DFT results

## Ir(111) with 3.9×10¹⁴ O/cm² on its terrace, etch step *IrO2 + *O → IrO3(g) (the Ir is an adatom, and takes O from the terrace), 1.02 nm^2 surface supercell
r²SCAN+rVV10 results
remark: its electronic state is in doubt
transition-state Bader charge of the reacting O atom: -0.82 e

## monoclinic (P21/c) ZrO2 with Te on 3.12% of the cation sites, stress-free, one quasi-random Zr31TeO64 cell
r²SCAN+rVV10 results
ECN of Te: 4.1
average bond length of Te: 2.031 angstrom
ECN of Zr: 6.7
average bond length of Zr: 2.143 angstrom
ECN of O: 3.4
average bond length of O: 2.142 angstrom

## the reaction Mo(N(CH3)2)4* → Mo(N(CH3)2)3* + N(CH3)2* on Mo(110) precovered with 9.1 NH per nm², 1.75 nm² cell
rev-vdW-DF2 results
remark: this method missed its lab check on clean surfaces' barriers; the layer rearranges into a higher form than its reference, and a lower one may exist; the barrier may be too high, as the path starts above the reactants' lowest state
activation barrier relative to the adsorbed reactant: 0.65 eV

## gaseous SiClBr, name: bromochlorosilylene
ωB97X-D3(BJ) results
harmonic vibrational frequency of mode 1 of 3 (ascending order): 167 cm^-1
harmonic vibrational frequency of mode 2 of 3 (ascending order): 426 cm^-1
harmonic vibrational frequency of mode 3 of 3 (ascending order): 532 cm^-1

## one F atom replacing one O atom in amorphous In-Ga-Zn oxide (In:Ga:Zn atomic ratio 1:3:2), original O-site coordination: 1 Ga + 3 Zn at 1.89, 1.99, 1.99 and 2.00 Å, respectively
DD-PBE0 results
remark: a learned potential made the glass; not checked against measurements; one site in one model
reaction energy for filling the oxygen vacancy with ½F2 (charge state 0 → +1, Fermi level at the CBM, negative if favorable): -4.02 eV
reaction energy for filling the oxygen vacancy with ½F2 (charge state +2 → +1, Fermi level at the CBM, negative if favorable): -4.56 eV

## CH3NCH2* → CH3NCH* + H* on Al/Sc-terminated Al3Sc(111)
harmonic transition-state theory on r²SCAN+rVV10//rev-vdW-DF2 results
remark: the same calculation in rev-vdW-DF2 missed its lab check on barriers
log10 k_fwd (s⁻¹) at 200 °C: 7.1
log10 k_fwd (s⁻¹) at 300 °C: 8.2
log10 k_fwd (s⁻¹) at 400 °C: 8.9
300 °C reverse rate constant per site at unit coverages, log10(k/s⁻¹): 8.0
log10 of the probability of reaction per surface impingement from the gas at 300 °C: 0.0

## polar orthorhombic (Pca21) ZrO2 with Sc on 6.25% of the cation sites and compensating vacancies on 1.56% of the O sites, (111) film at -3% biaxial strain, one quasi-random Zr30Sc2O63 cell, uniform polarization reversal through the tetragonal structure
r²SCAN+rVV10 results
V/N_cation at the transition state: 33.11 Å3
calculated band gap (at the transition state): 4.04 eV

## tetragonal HfO2:Sc,Ta (P42/nmc, 6.25% Sc and 6.25% Ta relative to all cations), fully relaxed, single Hf28Sc2Ta2O64 SQS
r²SCAN+rVV10 results
mass per unit volume: 10.205 g/cc